DFT results

| compound | space group | theory | remark | formation energy [eV per atom] |
|---|---|---|---|---|
| ZnCdHg2Te4 | Cm | optPBE-vdW | doubtful: it includes the strain energy of another functional's geometry | -0.2 |
| Y4TeSe2 | R-3m | OFR2 | doubtful: it includes the strain energy of another functional's geometry | -1.5 |
| FeCo4Ga5 | P4/mmm | N12 | doubtful: it includes the strain energy of another functional's geometry | -0.5 |
| K2Hf2BrCl5 | Amm2 | MS-B86bl | doubtful: it includes the strain energy of another functional's geometry | -1.4 |
| Cs4Ca4AsPSb2 | I4mm | PBEsol | - | -0.8 |
| CoNiB2 | Pmc2_1 | HSE06 | - | -0.1 |
| Ca2Pb2Te3S | I4/mmm | MS0 | - | -1.1 |
| Co4NiIn5 | P4/mmm | PBEsol | - | 0.1 |